Computed values

Compound & Symmetry & Theory & Density of states within about 0.2 eV of the Fermi level [states/eV per atom] \\
\hline
ZrIn$_{6}$ & Fm$\bar{3}$m, cubic & HSE06 & 0.437 \\